Calculated properties

At the DFT (PBEsol) level, Nb3Cu2(110) (I4/mmm, #139) (6.9 Å thick film) shows a density of states within about 0.2 eV of the Fermi energy of 0.873 states/eV per atom.
According to HSE06 hybrid DFT, a neutral Sn vacancy (V_Sn) in Ag2SnTe3 (Cc, #9) (36 atoms per supercell, pure elements as reference) (remark: doubtful: it includes the strain energy of another functional's geometry) has an E_form of 2.74 eV.
At the r2SCAN meta-GGA level, ZrIrP (P31m, #157) shows a density of states within about 0.4 eV of the Fermi energy of 0.519 states/eV per atom.
At the r2SCAN meta-GGA level, a neutral Sr vacancy (V_Sr) (site 1 of 2) in Sr3ScTi2O9 (P-3m1, #164) (30-atom host supercell) shows a density of states within about 0.4 eV of the Fermi energy of 0.589 states/eV per atom.